tetragonal Zr2PtZn (P4mm), (110) surface, 7.1 Å film; GGA-PBEsol; density of electronic states g(E) within roughly 0.2 eV on either side of the Fermi level 0.811 states/eV per atom
rocksalt ZrN, (001) surface, 20.5 Å film; GGA-PBEsol; density of electronic states g(E) within roughly 0.2 eV on either side of the Fermi level 0.346 states/eV per atom
TiGeSi (Fdd2), (100) surface, 6.2 Å film; GGA-PBE; density of electronic states g(E) within roughly 0.2 eV on either side of the Fermi level 0.764 states/eV per atom
MnAu2 (I4/mmm), (001) surface, 8.7 Å film; LDA; density of electronic states g(E) within roughly 0.2 eV on either side of the Fermi level 0.642 states/eV per atom; spin polarization near the Fermi level -39.58 %; maximum spin magnetic moment on a single atom 3.828 Bohr magnetons